First-principles data

Formula; Space group; Case; observed; Method; Remark; Effective mass of electrons [m_0]
AlGa2As3; Imm2, #44; -2% biaxial strain in the (001) plane; -; GLLB-SC; -; 0.09
matlockite (PbFCl); -; at 2 GPa; -; DFT (PBEsol); -; 0.40
ordered Ge0.375Si0.625; Amm2, #38; +2% biaxial strain in the (100) plane, other dimensions held; -; DFT (PBE); doubtful: the gap is so narrow that the bands may be inverted; 0.11
zinc-blende GaP; F-43m; +1% biaxial strain in the (110) plane; GaP (F-43m): electron mass 0.25 m_e (n-type, cyclotron mass, B along [100], pulsed-field cyclotron resonance); DFT (PBEsol); doubtful; 0.31